r2SCAN+rVV10 run on 2H-YCuO2 [P63/mmc], Mn substituting for Cu, 1 in 8 finished: net spin moment of the cell = 4 μB, largest spin moment on one atom = 3.547 μB